First-principles data

Crystal  Space group  System  Method  Remark  Distance between the Pd-Si neighbours that the load stretches most (at 50% tensile strain) [Å]  Distance between the Pd-Si neighbours that the load stretches most (at 52.5% tensile strain) [Å]  Distance between the Pd-Si neighbours that the load stretches most (at 55% tensile strain) [Å]
hexagonal Pd₂Si  P6̄2m  Fe2P-type structure, in tension along [10-10], other stresses relaxed  DFT-r2SCAN  past the first instability in r2SCAN  4.232  4.381  4.526